When PtGa (P213, cubic) (compare: structure) is calculated with RPBE against the same structure, the RPBE energy relative to the lower-energy structure reported for its trial is 32 meV per atom. When PtZnSi (F-43m, cubic) (compare: structure) is calculated with RPBE against the same structure, the RPBE energy relative to the lower-energy structure reported for its trial is 58 meV per atom.